Calculated properties

| crystal | symmetry | functional | result | expt. |
|---|---|---|---|---|
| Rb2NiF6 | Fm-3m | r2SCAN meta-GGA | crystal density 3.84 g/cc; ΔE vs. competing phases -119 meV/atom; cohesive energy Ec 3.77 eV/atom | - |
| BaCaHf2O6 | Pmc21 | r2SCAN meta-GGA | crystal density 7.62 g/cc; ΔE vs. competing phases 45 meV/atom; cohesive energy Ec 7.00 eV/atom | - |
| MnVO4 | C2/c | DFT (PBE) | crystal density 3.71 g/cc; ΔE vs. competing phases -3 meV/atom; cohesive energy Ec 5.69 eV/atom | - |
| ZnCoSe2 | R3m | r2SCAN+rVV10 | crystal density 5.40 g/cc; ΔE vs. competing phases 28 meV/atom; cohesive energy Ec 3.56 eV/atom | - |
| AgSrBiTe3 | Cmcm | r2SCAN+rVV10 | crystal density 7.00 g/cc; ΔE vs. competing phases 34 meV/atom; cohesive energy Ec 3.31 eV/atom | - |
| BaNiO2 | Cmcm | PBE+U | crystal density 5.85 g/cc | - |
| NaZnAs | P63/mmc | r2SCAN+rVV10 | crystal density 4.26 g/cc; ΔE vs. competing phases 10 meV/atom; cohesive energy Ec 2.48 eV/atom | - |
| HfZrZn6 | Fm-3m | r2SCAN meta-GGA | crystal density 8.49 g/cc; ΔE vs. competing phases 37 meV/atom; cohesive energy Ec 2.86 eV/atom; DOS at EF 0.59 per eV per atom | - |
| HfMn3Rh4 | P4/mmm | r2SCAN meta-GGA | crystal density 10.58 g/cc; ΔE vs. competing phases 8 meV/atom; cohesive energy Ec 5.38 eV/atom; DOS at EF 0.42 per eV per atom | - |
| Rb2CrO3 | C2/c | r2SCAN+U | crystal density 4.41 g/cc; ΔE vs. competing phases 12 meV/atom | - |
| TbMn6GaGe5 | P-6m2 | r2SCAN meta-GGA | crystal density 7.66 g/cc; ΔE vs. competing phases 65 meV/atom; DOS at EF 0.49 per eV per atom | - |
| Li4Fe5MoO10 | P1 | r2SCAN meta-GGA | crystal density 5.10 g/cc; ΔE vs. competing phases 71 meV/atom; cohesive energy Ec 4.98 eV/atom | - |
| SmHg3 | Pm-3m | r2SCAN meta-GGA | crystal density 12.66 g/cc; DOS at EF 0.907 per eV per atom | - |
| MgHf3Re2 | P4/mmm | r2SCAN meta-GGA | crystal density 13.50 g/cc; ΔE vs. competing phases -11 meV/atom; cohesive energy Ec 6.24 eV/atom; DOS at EF 0.52 per eV per atom | - |
| lutetium oxide iodide | Pmmn | r2SCAN+rVV10 | crystal density 6.95 g/cc; ΔE vs. competing phases 58 meV/atom; cohesive energy Ec 5.86 eV/atom | - |
| CoPtH2 | R-3m | r2SCAN meta-GGA | crystal density 12.59 g/cc; ΔE vs. competing phases 97 meV/atom; cohesive energy Ec 3.74 eV/atom; DOS at EF 0.19 per eV per atom | - |
| rhenium monosilicide | Pm-3m | DFT (PBE) | crystal density 13.34 g/cc; ΔE vs. competing phases 167 meV/atom; cohesive energy Ec 6.35 eV/atom; DOS at EF 0.59 per eV per atom | ReSi (cubic, P213): density = 13.08 g/cm³ |
| GdZn2 | Imma | DFT (PBE) | crystal density 7.73 g/cc; cohesive energy Ec 2.36 eV/atom; DOS at EF 0.91 per eV per atom | - |
| beryllium aluminium oxide | Fd-3m | r2SCAN meta-GGA | crystal density 3.71 g/cc; ΔE vs. competing phases 50 meV/atom | BeAl2O4 (olivine, Pnma): density = 3.72 g/cm³ (298 K, X-ray) |
| AuAl | P213 | r2SCAN meta-GGA | crystal density 11.25 g/cc; ΔE vs. competing phases 94 meV/atom; cohesive energy Ec 3.82 eV/atom; DOS at EF 0.15 per eV per atom | AuAl (distorted MnP (B31) type, P21/m): density = 11 g/cm³ (X-ray density, Guinier X-ray diffraction) |
| α-cristobalite gallium(III) phosphate | - | DFT (PBE) | crystal density 3.03 g/cc; ΔE vs. competing phases 6 meV/atom; cohesive energy Ec 5.20 eV/atom | density = 3.26 g/cm³ (orthorhombic (pseudotetragonal), metastable modification, X-ray density) |
| Heusler Ru2MnGe | - | r2SCAN meta-GGA | crystal density 10.29 g/cc; ΔE vs. competing phases -156 meV/atom; cohesive energy Ec 5.28 eV/atom; DOS at EF 0.52 per eV per atom | - |
| CsNa2Bi | P63/mmc | r2SCAN+rVV10 | crystal density 4.65 g/cc; cohesive energy Ec 1.84 eV/atom | - |
| TlSn2Cl5 | I4/mcm | r2SCAN+rVV10 | crystal density 4.73 g/cc; ΔE vs. competing phases -22 meV/atom; cohesive energy Ec 3.22 eV/atom | - |